Simulation summary

[DFT (r2SCAN)] B2 YbZn: temperature coefficient of resistivity at room temperature = 0.35 % per K, volume resistivity at 77 K = 2.4 μΩ·cm, resistivity of a 8 nm nanowire along the most favorable of the three axes at room temperature = 23 μΩ·cm, current-weighted carrier mean free path ℓ (300 K) = 11 nm, transport relaxation time τ_tr (Drude model, 300 K) = 21 fs, electronic thermal conductivity LσT at room temperature (Wiedemann–Franz) = 61 W m⁻¹ K⁻¹